First-principles data

tetragonal KTlIn2I8 (I-4m2, no. 119) / r2SCAN+rVV10 / nearest-neighbour In–I distance: 2.73 Å / nearest-neighbour Tl–I distance: 3.51 Å / nearest-neighbour K–I distance: 3.53 Å
CsNaPaBr6 (P-31c) / r2SCAN+rVV10 / nearest-neighbour Pa–Br distance: 2.81 Å / nearest-neighbour Na–Br distance: 2.93 Å / nearest-neighbour Cs–Br distance: 3.56 Å
orthorhombic Li5CoH8 (Cmmm, no. 65) / r2SCAN meta-GGA / nearest-neighbour Co–H distance: 1.53 Å / nearest-neighbour Li–H distance: 1.95 Å
tetragonal TiNi3Zn2 (P4/mmm, no. 123) / r2SCAN meta-GGA / nearest-neighbour Ni–Zn distance: 2.48 Å / nearest-neighbour Ti–Ni distance: 2.60 Å
orthorhombic Ir2Te3 (Pbcn, no. 60) / r2SCAN meta-GGA / nearest-neighbour Ir–Te distance: 2.62 Å
tetragonal MnRhCuZn (I-4m2, no. 119) / r2SCAN meta-GGA / nearest-neighbour Mn–Cu distance: 2.61 Å / nearest-neighbour Mn–Rh distance: 2.61 Å / nearest-neighbour Rh–Zn distance: 2.61 Å
orthorhombic ZrCo5Ga7 (Imm2, no. 44) / r2SCAN meta-GGA / NN Co–Co separation: 2.40 Å / nearest-neighbour Co–Ga distance: 2.41 Å / nearest-neighbour Zr–Ga distance: 2.80 Å
orthorhombic HfZn2Ga2 (Cmcm, no. 63) / r2SCAN meta-GGA / NN Zn–Zn separation: 2.59 Å / nearest-neighbour Zn–Ga distance: 2.73 Å / NN Ga–Ga separation: 2.75 Å / nearest-neighbour Hf–Ga distance: 2.76 Å
triclinic C12H20N2NiO12 (P-1, no. 2) / r2SCAN+U+rVV10 / nearest-neighbour H–O distance: 0.98 Å / nearest-neighbour N–H distance: 1.03 Å / nearest-neighbour H–C distance: 1.08 Å / nearest-neighbour C–O distance: 1.26 Å / NN C–C separation: 1.37 Å / nearest-neighbour Ni–O distance: 2.03 Å
tetragonal Sr2Pt4Bi3Sb (P-4m2, no. 115) / r2SCAN+rVV10 / nearest-neighbour Pt–Bi distance: 2.70 Å / nearest-neighbour Pt–Sb distance: 2.73 Å / nearest-neighbour Sr–Pt distance: 3.50 Å
tetragonal Cs2KCu2F7 (I4/mmm, no. 139) / r2SCAN+U / nearest-neighbour Cu–F distance: 1.89 Å / nearest-neighbour K–F distance: 2.83 Å / nearest-neighbour Cs–F distance: 2.98 Å
hexagonal Zr5MnBi3 (P-62m, no. 189) / r2SCAN meta-GGA / NN Mn–Mn separation: 2.49 Å / nearest-neighbour Zr–Mn distance: 2.78 Å / NN Zr–Zr separation: 2.91 Å / nearest-neighbour Zr–Bi distance: 2.99 Å
bloedite-type Na2Fe(SO4)2·4H2O / r2SCAN+U / nearest-neighbour H–O distance: 0.98 Å / nearest-neighbour S–O distance: 1.46 Å / nearest-neighbour Fe–O distance: 2.10 Å / nearest-neighbour Na–O distance: 2.35 Å
monoclinic C12H8Cl2CuN4 (P21/c, no. 14) / r2SCAN+rVV10 / nearest-neighbour C–H distance: 1.08 Å / nearest-neighbour C–N distance: 1.16 Å / NN C–C separation: 1.39 Å / nearest-neighbour Cu–N distance: 2.00 Å / nearest-neighbour Cu–Cl distance: 2.29 Å
orthorhombic La3Ni2Cu2Si4 (Immm, no. 71) / r2SCAN meta-GGA / nearest-neighbour Cu–Si distance: 2.37 Å / nearest-neighbour Ni–Si distance: 2.37 Å / nearest-neighbour La–Ni distance: 3.08 Å / nearest-neighbour La–Cu distance: 3.17 Å
tetragonal TiRh4Ga3 (P4/mmm, no. 123) / r2SCAN meta-GGA / nearest-neighbour Rh–Ga distance: 2.60 Å / nearest-neighbour Ti–Rh distance: 2.63 Å
orthorhombic Mo2NiB2 / r2SCAN meta-GGA / NN B–B separation: 1.84 Å / nearest-neighbour Ni–B distance: 2.08 Å / nearest-neighbour Mo–B distance: 2.32 Å
monoclinic C15H11F3N2O2Pd (Cc, no. 9) / r2SCAN+rVV10 / nearest-neighbour H–C distance: 1.08 Å / nearest-neighbour N–C distance: 1.15 Å / nearest-neighbour C–O distance: 1.23 Å / nearest-neighbour C–F distance: 1.34 Å / NN C–C separation: 1.39 Å / nearest-neighbour Pd–C distance: 1.96 Å
tetragonal V3CoNi12 (P4/mmm, no. 123) / r2SCAN meta-GGA / nearest-neighbour V–Ni distance: 2.41 Å / NN Ni–Ni separation: 2.47 Å / nearest-neighbour Co–Ni distance: 2.49 Å
trigonal Zr4Al2CN (P-3m1, no. 164) / r2SCAN meta-GGA / nearest-neighbour Zr–N distance: 2.27 Å / nearest-neighbour Zr–C distance: 2.29 Å / nearest-neighbour Zr–Al distance: 3.00 Å
Cs7NaSi8 (Pa-3) / r2SCAN meta-GGA / NN Si–Si separation: 2.39 Å / nearest-neighbour Na–Si distance: 2.98 Å / nearest-neighbour Cs–Si distance: 3.65 Å
cubic ScCo4Cu (F-43m, no. 216) / r2SCAN meta-GGA / NN Co–Co separation: 2.38 Å / nearest-neighbour Co–Cu distance: 2.79 Å / nearest-neighbour Sc–Co distance: 2.79 Å
tetragonal FeSn2Te2F2 (P-4m2, no. 115) / r2SCAN meta-GGA / nearest-neighbour Sn–F distance: 2.52 Å / nearest-neighbour Fe–Te distance: 2.62 Å
orthorhombic TaV2Sb (Ama2, no. 40) / r2SCAN meta-GGA / NN V–V separation: 2.51 Å / nearest-neighbour Ta–V distance: 2.52 Å / nearest-neighbour V–Sb distance: 2.77 Å